According to HSE06 ΔSCF on r2SCAN+rVV10 geometries, a surface Hf atom (bonded to 6 O; 0.9 Å below the adsorbate-free surface's top heavy atom) beside reacted acetylacetone (enol) (split into C5H7O2 (on Hf) and H (on O)) on HfO2(001) (monoclinic, clean surface) (at a coverage of 0.95/nm²) (remark: its lab check passed, but had no case like this; the surface is metastable, as it has a lower form; its calibration, in a metal, may not carry over; other products may be lower; less sure for a transition metal in a compound) has a core-level Hf 4f7/2 binding energy (from the vacuum level of the adsorbate-free surface, calibrated to one measured line) of 22.02 eV.